[r2SCAN] Lu3Al5O12 garnet: electron Fröhlich coupling constant α = 2.93, Eb of the large electron polaron = 220.2 meV, electron large-polaron effective mass = 1.844 m₀, optical dielectric constant entering the Fröhlich polaron model = 3.43, static dielectric constant used in the polaron calculation = 11.7, average LO phonon energy = 72 meV
[r2SCAN] MgZn4Te5 (P3m1), (10-10) surface: semilocal electron affinity χ = E_vac − EC = 3.74 eV, semilocal ionization energy = 5.48 eV
[r2SCAN] Li2Mg2Ag5 (P-1, #2), (10-2) surface plane: E_surf = 0.8 J/m²
[DD-r2SCANH with spin-orbit coupling] B-niobia (C2/c, #15): calculated electronic band gap = 4.6 eV; vs experiment: Nb2O5 (phase not stated): band gap 3.49 eV (approximate)
[r2SCAN] ordered Zr0.5Ti0.5N (R-3m, #166), B in an interstitial position: B–host binding energy for a single guest atom = -4.14 eV, change in cell volume induced by one extra boron atom = 8.6 Å³, change in the cell's net magnetic moment due to a single boron interstitial = 0.00 μ_B
[r2SCAN] thallium monosulfide (R-3m, #166): calculated electronic band gap = 0.0 eV; vs experiment: optical gap 1.0 eV (TlS II, α-NaFeO2 type, 298 K, metastable high-pressure phase, measured at ambient pressure; approximate, ±0.1 eV, optical absorption)
[r2SCAN, against HSE06's band edges] bixbyite indium sesquioxide (Ia-3, #206), O self-interstitial: donor ionization energy ΔED from the conduction band edge = 1.60 eV, acceptor level position above Ev = 2.36 eV, deepest defect level measured from the nearest band edge = 1.00 eV
[r2SCAN] BaZr(BO3)2 (R-3c): E_form = -3.2 eV atom⁻¹
[r2SCAN+rVV10] Ni7GeC32O32 (R3), no spin: average volume per atom = 16 Å³ per atom
[HSE06, as a correction to r2SCAN+rVV10] Ba2InSbSe5 (Cmc21, #36), (010) surface plane (remark: about 0.6 eV less on a face of like energy): HSE06 ionization potential of the most stable surface = 5.77 eV, EA (HSE06) = 4.30 eV
[r2SCAN+rVV10] CaBi2 (Cmcm, #63), (130) surface plane: work function Φ = 3.7 eV
[r2SCAN+rVV10] In12Al4O24F (R-3, #148), spin-unpolarized: density = 6.59 g/cm^3, atomization energy per atom = 5.01 eV atom⁻¹, N(EF) = 0.457 per eV per atom
[HSE06] Ag2In2SiS6 (Cc, #9): calculated electronic band gap = 2.1 eV; vs experiment: optical gap 2.0 eV (single crystal, 300 K, at fixed absorption level 300 cm-1, optical transmission)
[r2SCAN+rVV10] Co2SnAs (P21/c, #14): bulk modulus = 140 GPa
[r2SCAN] ScPtGa (Pnma): net magnetic moment μ = 0.0 μB/atom
[r2SCAN] Ca3SiO5 (P63mc), (0001) surface (remark: may be polar): E_surf = 1.4 J/m²
[r2SCAN] TmFe2Al (Pmma, #51): shear modulus = 58 GPa, E = 144 GPa
[r2SCAN] CsCl-type VMn, (221) surface plane: E_surf = 2.5 J/m²
[the study of a defect (r2SCAN, against HSE06's band edges, with one trapped carrier's self-interaction removed)] Sr3Ga4O9 (P-1, #2), Li in an interstitial position: ΔEf of the defect at midgap under optimal growth conditions for its formation = -0.49 eV, formation energy of the interstitial with the Fermi level at midgap, referenced to the pure element = -1.75 eV
[r2SCAN] Zr4Os2C (Fd-3m), (211) surface: r2SCAN molecular adsorption energy of H2 = -0.41 eV
[HSE06 with spin-orbit coupling where it matters, over all directions] LN-type zinc metatitanate: electron effective mass m* = 2.51 m₀
[r2SCAN] La3MgBi5 (P63/mcm): average volume per atom = 31 Å³ per atom
[r2SCAN] Y2ZnGe3 (Pnma): density = 6.09 g/cm^3, energy above the convex hull of competing phases = 4 meV atom⁻¹, atomization energy per atom = 4.29 eV atom⁻¹, N(EF) = 0.17 per eV per atom
[r2SCAN+rVV10] SnWO4 (Pnna), (010) surface: semilocal electron affinity χ = E_vac − EC = 3.79 eV, semilocal ionization energy = 5.16 eV